Simulation summary

## VTe2 (space group P-3m1, no. 164)
HISS results
theoretical band gap: 0.00 eV

## AlPdZrLi (space group F-43m, no. 216)
HSE06 results
theoretical band gap: 1.08 eV